PET-OMat-S (machine-learned potential) predicts that Fe₃SnAl₂ (P4/mmm) (lattice fixed to that of Fe₃GaAl₂) has a lowest optical phonon frequency at Γ (imaginary shown as negative) of 147.2 cm-1.